First-principles data

ordered Sn₀.₃Ge₀.₆Si₀.₁ (#8), Pb_Sn center (site 1 of 3), 1/9 substitution by DFT (PBEsol) → density of electronic states g(E) within roughly 0.4 eV on either side of the Fermi level 0.071 states/eV per atom
Cd₅ZnSe₂Te₄ (#156), neutral Cd_Zn center, 48-atom supercell by DD-RSH-CAM → calculated largest E_g near the Fermi energy 1.416 eV, calculated highest occupied to lowest unoccupied eigenvalue gap 1.416 eV
Na₂TlBiI₆ (#146), neutral V_Na center (site 2 of 2), relative to the pure elements, supercell of 30 atoms by DFT (r2SCAN) → formation energy E_f 3.55 eV
Ta₆V₂Pd (#71) by hybrid DFT (HSE06) → formation energy -0.12 eV/atom
Ni₈Al (001) (#139), 5.2 Å thick layer by HISS → calculated energy gap 0.00 eV
Co₄Pd₂Ni (#160), Ir_Co center (next to 9 Co and 3 Ni), 25% Ir substitution by DFT (r2SCAN) → density of electronic states g(E) within roughly 0.4 eV on either side of the Fermi level 1.011 states/eV per atom, spin polarisation of the electronic states near the Fermi level -58.69 %, net spin magnetisation per cell 7.861 μB, largest single-site spin moment (m_max) 2.071 μB
Y4O (Pm-3m), Lu substituting for Y (12-fold site), 1 in 32 by hybrid DFT (HSE06) → density of electronic states g(E) within roughly 0.4 eV on either side of the Fermi level 1.041 states/eV per atom
ordered K₀.₅Na₀.₅MgP (#99), Te_P center (site 2 of 2), 1/8 substitution by DFT-LDA (remark: doubtful: the k-mesh, or the interpolation on it, may be too coarse) → net spin magnetisation per cell 0.000 μB, largest single-site spin moment (m_max) 0.000 μB
TiVRuSn (#216) by MACE-MPA-0 (machine-learned potential) → formation energy -0.31 eV/atom
MgPt₂ (#141), neutral Pt_Mg center, magnesium-rich, 24 atoms/cell by r2SCAN+SOC (remark: doubtful: it includes the strain energy of another functional's geometry) → formation energy E_f 2.59 eV
AuCd-type MoPt (110), 7.0 Å thick layer by MACE-MPA-0 (machine-learned potential) → surface formation energy 2.48 J m⁻²
RhAg₂F₈ (100) (#12), 14.5 Å thick layer by AM05 → work function φ 6.91 eV
TiAl₃ (#139), Fe_Al center (site 2 of 5), 8.33% Fe substitution by DFT (PBEsol) → density of electronic states g(E) within roughly 0.4 eV on either side of the Fermi level 0.527 states/eV per atom, spin polarisation of the electronic states near the Fermi level -9.34 %, net spin magnetisation per cell 1.665 μB, largest single-site spin moment (m_max) 1.897 μB
ordered Ga₀.₇₅Al₀.₂₅N (#42), Sn_Al center, 1/4 substitution by PET-MAD-S 1.6 (machine-learned potential) → ΔE_sub 3.55 eV
TiVO₄ (100) (#51), 3.8 Å thick layer by r2SCAN+D3(BJ)-ATM → net magnetic moment μ 0.17 μ_B/atom
beta-SrCN₂ (10-10), 3.4 Å thick layer by hybrid DFT (HSE06) → calculated direct band gap 2.229 eV
ordered In₀.₂₅Al₀.₇₅P₀.₂₅As₀.₇₅ (#6) by DD-RSH-CAM → calculated largest E_g near the Fermi energy 2.152 eV, calculated highest occupied to lowest unoccupied eigenvalue gap 2.152 eV
Ag2CuAl2 (R-3m), neutral Al-on-Ag antisite, 35-atom cell by SOGGA → density of electronic states g(E) within roughly 0.4 eV on either side of the Fermi level 0.309 states/eV per atom
Hf₁₂ZrAl₃ (#123), neutral Cᵢ center, 32-atom supercell by MGGAC → density of electronic states g(E) within roughly 0.4 eV on either side of the Fermi level 0.863 states/eV per atom
KVCl6 (F-43m) by PET-OMat-S (machine-learned potential) → longitudinal acoustic velocity (polycrystalline average) 2.391 km s⁻¹, transverse wave speed c_T in a polycrystalline solid 1.289 km s⁻¹, Debye temperature derived from elastic moduli 136.6 K
Ti3PdAl2 (Cmmm) by DFT (PBEsol) (remark: without LO-TO splitting) → maximum zone-center phonon frequency (no LO-TO splitting) 343 cm^-1
V₆Ni₇ (#166), neutral Vac_V center (14-fold site), 52-atom supercell by DFT (PBEsol) → density of electronic states g(E) within roughly 0.4 eV on either side of the Fermi level 1.247 states/eV per atom, spin polarisation of the electronic states near the Fermi level 1.44 %, net spin magnetisation per cell 9.831 μB, largest single-site spin moment (m_max) 0.959 μB
FePt₂Ni₆ (001) (#12), 14.4 Å thick layer by DFT (PBEsol) → net magnetic moment μ 0.83 μ_B/atom
Co₆Mg₃Al₂Si (#71) by DFT (PBEsol) → density of electronic states g(E) within roughly 0.4 eV on either side of the Fermi level 0.678 states/eV per atom, Voigt–Reuss–Hill shear modulus 105.0 GPa, polycrystalline Young's modulus (Hill) 258.1 GPa, maximum zone-centre vibrational frequency of the computational cell 398.4 cm^-1, Co₂MgSi–Co₂MgAl mixing energy (Fm-3m endmembers as reference) -20.00 meV atom⁻¹, VRH Poisson's ratio 0.228